Calculated properties

compound & symmetry & functional & energy of formation [eV per atom] \\
\hline
Na$_{2}$ZrSeS$_{2}$ & C2/m & r²SCAN & -1.66 \\
La$_{2}$Rh$_{3}$Au & R-3m & r²SCAN & -0.72 \\
Sr2Pd3Ga4Sn & P-4m2 & r²SCAN & -0.67 \\
TiCr$_{2}$Si$_{6}$ & C222 & r²SCAN & -0.29 \\
Ca$_{3}$In$_{4}$Ge$_{2}$ & P-62m & r²SCAN & -0.54 \\
Rb$_{2}$NaNpBr$_{6}$ & P2$_{1}$/c & r2SCAN+U & -1.98 \\
TiPtAl & P6$_{3}$/mmc & r²SCAN & -0.96 \\
Rb3Ho2YSe6 & C2/m & r2SCAN+rVV10 & -2.04 \\
KPb2NpBr8 & P2/m & r2SCAN+U & -1.50 \\
Rb8O3I2 & C2/m & r2SCAN+rVV10 & -1.28 \\
HfTiP & P-62m & r²SCAN & -1.18 \\
CsTlSbF5 & Cmcm & r²SCAN & -2.53 \\
Na$_{2}$VO(SO$_{4}$)$_{2}$ & P2$_{1}$2$_{1}$2$_{1}$ & r2SCAN+U & -2.00 \\
ordered CoGa$_{0.5}$Al$_{0.5}$ & Fm-3m & r²SCAN & -0.36 \\
Pd2Pt3Cu & C2/c & r²SCAN & -0.08 \\
Na$_{2}$CuSnBr$_{6}$ & R3 & r2SCAN+rVV10 & -1.05 \\
K$_{3}$La$_{3}$SnS$_{8}$ & R-3m & r2SCAN+rVV10 & -1.82 \\
Li$_{2}$MnSnO$_{4}$ & I-4m2 & r2SCAN+U & -2.07 \\
Fe2TeS3 & Pm & r²SCAN & -0.30 \\
Ag$_{4}$Cu$_{6}$F$_{19}$ & I23 & r²SCAN & -1.60 \\
HfTi2AgN & P4/mmm & r²SCAN & -0.84 \\
tetragonal Ga$_2$ZnMo & I4/mmm, no. 139 & r²SCAN & -0.16 \\
ScTi & Pbcm & r²SCAN & 0.05 \\
rhombohedral Pd$_3$CeRb$_2$F$_{12}$ & R$\bar{3}$m, no. 166 & r²SCAN & -2.43 \\
C$_{12}$H$_{13}$Br$_{2}$OP & Cc & r2SCAN+rVV10 & -0.13 \\
C$_{21}$H$_{15}$FO$_{2}$S & P2$_{1}$ & r2SCAN+rVV10 & -0.11 \\
MgRhSi & P4/nmm & r²SCAN & -0.67 \\
RbScSiSe$_{4}$ & P2$_{1}$/m & r2SCAN+rVV10 & -1.30 \\
TaNbCrRu & P4mm & r²SCAN & -0.22 \\
YbInI4 & P2/m & r2SCAN+rVV10 & -1.15 \\
La$_{2}$CoIrN & P4/mmm & r²SCAN & -0.76 \\
ZrSnO$_{4}$ & C2/c & r²SCAN & -2.74 \\